Crystal & System & Theory & Remark & Result \\
\hline
rhodium (111)/scandium oxide (110) & - & r2SCAN+rVV10 & - & interface spacing 1.85 Å \\
erbium monosilicide/Cd2SeTe (001) interface & - & r2SCAN with HSE06 band edges & this method failed a lab check: a barrier's change between two contacts on one III–V crystal; this method failed a lab check: a barrier's change between two nitrides or other such compounds on Si or Ge; 4f levels left out & n-type SBH -0.12 eV; p-type SBH 1.21 eV \\
Sc substituting for Ni at the NiSi(001)/Si(001) interface & 1.12×10¹⁴ per cm² & DFT (r2SCAN) & another sort of site lies lower; a nearly equal site gives another shift; the contact is strongly strained; an idealized interface; this method failed its lab check & E(solute at interface) − E(solute in bulk NiSi) -2.32 eV \\
LaPd3 (100)/lithium iodide (100) & - & r2SCAN+rVV10 & - & shortest distance across the interface 2.85 Å; interface dipole barrier 0.81 eV \\
β-In0.25Ga1.75O3/β-Al0.25Ga1.75O3 on β-In0.25Ga1.75O3(010) & - & a dielectric-dependent hybrid with spin–orbit coupling & this method failed a lab check: barrier for holes & valence-band edge of β-In0.25Ga1.75O3 above that of β-Al0.25Ga1.75O3 -0.104 eV \\
P21/m ZrSe3(001) on Cmc21 HfGeTe4(010) & - & r2SCAN+rVV10 & - & separation work 0.16 J/m^2; shortest distance across the interface 3.51 Å; interface dipole barrier 0.09 eV \\
Be in place of In at the interface of Au(001) on InP(001) & 1.43×10¹⁴ per cm² & hybrid DFT (HSE06) & an idealized interface; the same calculation in r2SCAN failed its lab check on Si and Ge & dopant energy on the In sublattice deep inside InP, relative to the primary interface site 0.72 eV; energy of the impurity replacing In in the third atomic layer of InP with respect to the main interface site 0.00 eV \\
P63/mmc Hf(10-10) on Fm-3m CdO(100) & - & r2SCAN+rVV10 with HSE06 band edges & this method failed a lab check: a barrier's change between two metals on one substrate & n-type SBH -1.32 eV; p-type SBH 2.20 eV \\
Hf2Ge (101) on BaMg2Bi2 (0001) & - & r2SCAN+rVV10 with HSE06 band edges & this method failed a lab check: a barrier's change between two metals on one substrate & n-type SBH 0.36 eV \\
molybdenum diselenide (0001) with a tetragonal germanium dioxide (100) overlayer & - & r2SCAN+rVV10 with HSE06 band edges & - & valence-band edge of GeO2 above that of MoSe2 -3.78 eV; conduction-band edge of GeO2 above that of MoSe2 -1.43 eV \\
largely disordered SrTi–hafnium oxide interface, with 4.5 O/nm² at the interface & - & DFT (r2SCAN) & a learned potential made the glass & work function Φ of the detached electrode 2.884 eV \\
InGaP (93.75% In)/InAlP (81.25% In) heterostructure (substrate: InP(001)) & - & HSE06 with spin–orbit coupling & - & conduction-band edge of In0.8125Al0.1875P above that of In0.9375Ga0.0625P 0.251 eV; valence-band edge of In0.9375Ga0.0625P above that of In0.8125Al0.1875P 0.059 eV; calculated band gap of In0.9375Ga0.0625P 1.365 eV; calculated band gap of In0.8125Al0.1875P 1.676 eV \\